First-principles data

Compound; Symmetry; Functional; Result
K2MnBr2F2; I4/mmm; r2SCAN+U; "quadrupole coupling size (Mn) 5.70 MHz; highest NQR line (Mn) 1.71 MHz; field gradient Vzz (Br) 12.5 ×10²¹ V/m²; field gradient's asymmetry (Br) 0.00; quadrupole coupling size (Br) 93.4 MHz; highest NQR line (Br) 46.7 MHz"
K2AgVSe4; Fddd; r2SCAN+rVV10; "electron mass (along a) 3.0 m_e; electron mass (along b) 3.4 m_e; electron mass (along c) 14 m_e"
RhPtB; Fdd2; DFT (r2SCAN); "electrons per atom (filled shells, Rh 4d) 8.2; band centre from the Fermi level (filled shells, Rh 4d) -3.19 eV; electrons per atom (filled shells, Pt 5d) 8.9; band centre from the Fermi level (filled shells, Pt 5d) -3.64 eV; electrons per atom (filled shells, B 2p) 2.4; band centre from the Fermi level (filled shells, B 2p) -4.98 eV"
In3S4; R-3m; r2SCAN+rVV10; energy of formation -0.71 eV per atom
CuInHfS3; P21/m; DFT (r2SCAN); theoretical band gap 0.84 eV
Ba6Pt2Ag; R3; DFT (r2SCAN); energy of formation -0.51 eV per atom
Ti2CrRh9; P4/mmm; DFT (r2SCAN); net moment 0.00 μB per atom
LaY2Al; Immm; DFT (r2SCAN); "nearest neighbours (Y–Al) 3.09 Å; nearest neighbours (La–Al) 3.37 Å"